Crystal  Space group  Theory  Direct absorption edge (α = 1 μm⁻¹) [eV]  Calculated blueshift of the absorption onset from the bandgap [eV]  Direct absorption edge (α = 10 μm⁻¹) [eV]  Linear absorption coefficient (direct transitions, 589 nm) [per μm]  Ideal solar cell efficiency η (thickness L = 0.5 μm, direct absorption) [%]
CuNaKBr3  P21/m  r2SCAN+rVV10 shifted to the HSE06 gap  3.86  0.18  5.75  0.00  0.3
VAlO4  P-1  r2SCAN shifted to the HSE06 gap  4.82  0.10  4.99  0.00  0.0
Fe2BaO4  Cmc21  r2SCAN+U shifted to the HSE06 gap  4.67  0.01  4.73  0.00  0.0
C9H13NO3  P21  r2SCAN+rVV10 shifted to the HSE06 gap  4.63  0.03  4.69  0.00  0.0
CaBiTaO5  Pbca  r2SCAN shifted to the HSE06 gap+SOC  4.18  0.15  4.59  0.00  0.0
BiLi2KCl6  R-3  r2SCAN shifted to the HSE06 gap+SOC  3.91  0.03  3.91  0.00  0.1
C2H9N5O7  P-1  r2SCAN+rVV10 shifted to the HSE06 gap  3.02  0.07  3.13  0.00  3.9
EuH2SiO4  I-42d  r2SCAN shifted to the HSE06 gap  3.68  0.66  4.14  0.00  0.9